* tetragonal Ba<sub>4</sub>SiSb<sub>4</sub> in P4<sub>2</sub>/nmc, No. 137: r²SCAN+SOC VB spin splitting 0.00 meV, spin-splitting coefficient α<sub>VB</sub> 0.00 eV Å, SOC-induced conduction-band spin splitting 0.00 meV, conduction-band spin-splitting coefficient α 0.00 eV Å
* KCuTeS3 in Cmcm: r²SCAN+SOC VB spin splitting 0.00 meV, spin-splitting coefficient α<sub>VB</sub> 0.00 eV Å, SOC-induced conduction-band spin splitting 0.00 meV, conduction-band spin-splitting coefficient α 0.00 eV Å
* BiCuNiSe3 in P212121: r²SCAN+SOC VB spin splitting 2 meV, SOC-induced conduction-band spin splitting 16 meV
* CsKCa2Bi2 in P4mm: r²SCAN+SOC VB spin splitting 0.00 meV, SOC-induced conduction-band spin splitting 6 meV, conduction-band spin-splitting coefficient α 0.34 eV Å
* monoclinic Ca<sub>6</sub>AsP<sub>2</sub>Cl<sub>3</sub> in C2/m, No. 12: r²SCAN+SOC VB spin splitting 0.00 meV, spin-splitting coefficient α<sub>VB</sub> 0.00 eV Å, SOC-induced conduction-band spin splitting 0.00 meV, conduction-band spin-splitting coefficient α 0.00 eV Å
* monoclinic TaInBaO<sub>5</sub> in C2/c, No. 15: r²SCAN+SOC VB spin splitting 0.00 meV, spin-splitting coefficient α<sub>VB</sub> 0.00 eV Å, SOC-induced conduction-band spin splitting 0.00 meV, conduction-band spin-splitting coefficient α 0.00 eV Å
* monoclinic CeCl3F in C2/m: r²SCAN+SOC VB spin splitting 0.00 meV, spin-splitting coefficient α<sub>VB</sub> 0.00 eV Å, SOC-induced conduction-band spin splitting 0.00 meV, conduction-band spin-splitting coefficient α 0.00 eV Å
* triclinic BiNaH<sub>2</sub>F<sub>8</sub> in P-1, No. 2: r²SCAN+SOC VB spin splitting 0.00 meV, spin-splitting coefficient α<sub>VB</sub> 0.00 eV Å, SOC-induced conduction-band spin splitting 0.00 meV, conduction-band spin-splitting coefficient α 0.00 eV Å
* tetragonal CaRb<sub>2</sub>I<sub>2</sub>Br<sub>2</sub> in I4/mmm, No. 139: r²SCAN+SOC VB spin splitting 0.00 meV, spin-splitting coefficient α<sub>VB</sub> 0.00 eV Å, SOC-induced conduction-band spin splitting 0.00 meV, conduction-band spin-splitting coefficient α 0.00 eV Å
* trigonal ThKRbBr<sub>6</sub> in P-31c, No. 163: r²SCAN+SOC VB spin splitting 0.00 meV, spin-splitting coefficient α<sub>VB</sub> 0.00 eV Å, SOC-induced conduction-band spin splitting 0.00 meV, conduction-band spin-splitting coefficient α 0.00 eV Å
* triclinic C<sub>8</sub>H<sub>14</sub>N<sub>4</sub>O in P-1, No. 2: r²SCAN+SOC VB spin splitting 0.00 meV, spin-splitting coefficient α<sub>VB</sub> 0.00 eV Å, SOC-induced conduction-band spin splitting 0.00 meV, conduction-band spin-splitting coefficient α 0.00 eV Å
* Fr2TlZrOF5 in I4mm: r²SCAN+SOC VB spin splitting 1 meV, SOC-induced conduction-band spin splitting 50 meV